Calculated properties

At the hybrid DFT (HSE06) level, an As dangling bond (backed by two Ga and one Al) with S in place of the As near the interface of Al2O3 on As-terminated GaAs(001) (1.0 Å into the GaAs from interface 2, the lower As-terminated (001) face of GaAs against Al2O3) (remark: one site in one model; a metastable level; the carrier is trapped on other atoms nearby; this method missed its lab check) shows a thermodynamic charge-state transition energy (+1/0) from the valence band top of GaAs of 0.11 eV.

At the HISS level, the As_Ga substitutional defect near the HfO2/GaAs(110) interface (7.1 Å into GaAs from interface 2, lower (110) face of GaAs against HfO2, site bonded to 4 As) (remark: one site in one model; the same calculation in HSE06 missed its lab check) shows a thermodynamic charge-state transition energy (+2/+1) from the valence band top of GaAs of 0.58 eV and a thermodynamic charge-state transition energy (+1/0) from the valence band top of GaAs of 0.98 eV.

According to HISS, an As vacancy in the interfacial region of pseudomorphic Al0.25Ga0.75As on GaAs(001) (6.4 Å from interface 1 on the GaAs side, site with 4 Ga neighbors) (remark: one site in one model; the same calculation in HSE06 missed its lab check) has a thermodynamic charge-state transition energy (+3/+1) from the valence band top of GaAs of 0.17 eV and a thermodynamic charge-state transition energy (+1/-1) from the valence band top of GaAs of 0.96 eV.